First-principles data

HfNbCN (R3m), Ta_{Nb} center, 1 in 7 by GGA-PBE (remark: doubtful: it includes the strain energy of another functional's geometry) => substitution energy -0.1 eV
hafnia (Pbca), F_{O} center (4-fold site), 1 in 32 by r²SCAN => substitution energy 2.2 eV
NbWSe2Te2 (P-6m2), Sb substituting for W, 1 in 4 by optB88-vdW (remark: doubtful: it includes the strain energy of another functional's geometry) => substitution energy 2.7 eV
YSc3InN5 (R3m), S_{N} center (site 5 of 5), 1 in 20 by r²SCAN (remark: doubtful) => substitution energy 0.7 eV
In2GaAl2As5 (Cm), Se_{As} center (next to 1 Al and 3 In), 1 in 15 by MACE-MPA-0+D3(BJ) (machine-learned potential) => substitution energy -0.4 eV
BiRuO3 (R3c), Mg_{Bi} center, 1 in 6 by PET-OMAD-S (machine-learned potential) => substitution energy -2.6 eV
AlB2N3 (Imm2), S_{N} center (4-fold site), 1 in 15 by SevenNet-0 (machine-learned potential) => substitution energy 3.5 eV
Mg2SnSiN4 (I-4), C substituting for N, 1 in 20 by GGA-PBE => substitution energy 3.6 eV